First-principles data

When PCl₃ on clean Co(0001) (molecular adsorbate, areal density 1.19 nm⁻²) is calculated with vdW-DF2 (remark: the same calculation in r2SCAN+rVV10 missed its lab check; at best metastable, as a reacted form is lower in r2SCAN+rVV10), the E_ads (negative for stable adsorption) is -0.95 eV.

We ran RPBE-D3//r2SCAN+rVV10 on SiMe2(NMe2)2 adsorbed on amorphous SiO2 with 4.1 Si-CH3 per nm² (molecular adsorbate, areal density 0.69 nm⁻²) (remark: not checked against measurements; one small patch, and a learned potential made the glass) and found that its E_ads (negative for stable adsorption) is -0.69 eV.

When MoO₂Cl₂ adsorbate on a substrate-free MoS₂ monolayer (molecular adsorbate, areal density 0.72 nm⁻²) is calculated with RPA+rSE@PBEsol//r2SCAN+rVV10 (remark: not checked against measurements), the E_ads (negative for stable adsorption) is -0.44 eV.

We ran HSE06-D3//r2SCAN+rVV10 on CH₄ adsorbed on hydroxylated m-ZrO₂(-111), 4.5 bridging OH nm⁻² (molecular adsorbate, areal density 0.75 nm⁻²) (remark: not checked against measurements) and found that its E_ads (negative for stable adsorption) is -0.31 eV.

When ScCp2Cl adsorbed on Al/Sc-terminated Al3Sc(111) is calculated with RPBE//rev-vdW-DF2 (remark: the same calculation in rev-vdW-DF2 missed its lab check), the adsorption energy (negative values indicate binding) is -0.16 eV and the ΔEf [Sc(s), CH₄(g), HCl(g), H₂(g) reference] is 8.98 eV.

We ran RPBE//rev-vdW-DF2 on AlH₂Cl adsorbate on Al₃Ti(110), Al-terminated (remark: the same calculation in rev-vdW-DF2 missed its lab check) and found that its adsorption energy (negative values indicate binding) is -1.42 eV and its reaction energy of formation from solid aluminum, gaseous HCl and gaseous H₂ is -1.63 eV.

When NH3 adsorbed on bare Ge(111), with adatoms and rest atoms (2×2) (coverage 0.60 per nm², intact) is calculated with RPBE-D3//r2SCAN+rVV10 (remark: the same calculation in r2SCAN+rVV10 missed its lab check; a bond of the surface opens), the E_ads (negative for stable adsorption) is -0.42 eV.

We ran HSE06-D3//r2SCAN+rVV10 on trifluoroacetylacetone (enol) adsorbed on β-Si3N4(0001) with 6.0 NH2 and 6.0 NH per nm² (molecular adsorbate, areal density 0.67 nm⁻²) (remark: not checked against measurements; at best metastable, as a reacted form is lower in r2SCAN+rVV10) and found that its E_ads (negative for stable adsorption) is -0.56 eV.

When RhCp(CO)2 adsorbed on Rh(111) precovered with 3.8 NH per nm² (1.57 nm² cell) is calculated with RPBE//rev-vdW-DF2 (remark: the same calculation in rev-vdW-DF2 missed its lab check on clean surfaces), the adsorption energy (negative values indicate binding) is -0.95 eV.

We ran rev-vdW-DF2//r2SCAN+rVV10 on AlMe3 adsorbed on bare rutile SnO2(110) (coverage 0.78 per nm², intact) (remark: not checked against measurements; the gap nearly closes, so it's sensitive to the cell and method; depends on the slab's thickness; counts from the monomer, though the vapour can be largely dimers; at best metastable, as a reacted form is lower in r2SCAN+rVV10) and found that its E_ads (negative for stable adsorption) is -1.62 eV.

We ran rev-vdW-DF2//r2SCAN+rVV10 on BuSH adsorbed on fluorinated monoclinic HfO2(-111), with 18.3 F per nm² (coverage 0.76 per nm², intact) (remark: not checked against measurements; the surface is metastable, as it has a lower form; a bond of the surface opens) and found that its E_ads (negative for stable adsorption) is -0.84 eV.

When HCN/ScSi(010) (Sc/Si-terminated, axis convention c < a < b) is calculated with optB88-vdW//rev-vdW-DF2 (remark: the same calculation in rev-vdW-DF2 missed its lab check), the adsorption energy (negative values indicate binding) is -1.86 eV and the reaction energy to form it from the gases CH₄, NH₃ and H₂ is 1.23 eV.